First-principles data

Calculations on ordered Mg₀.₂₅Zn₀.₇₅Se (P-43m) with PET-OMat-S (machine-learned potential) yield an E_form of -0.8 eV per atom.
Calculations on SrB₂SiS₆ (P1) with r2SCAN yield an E_form of -1.0 eV per atom.
Calculations on BaY₃Pd (Pm-3m) with LAK (remark: doubtful: it includes the strain energy of another functional's geometry) yield an E_form of -0.2 eV per atom.
With WC, we obtain for Rh₂InSn₃ (Fmm2) (remark: doubtful: it includes the strain energy of another functional's geometry) an E_form of -0.4 eV per atom.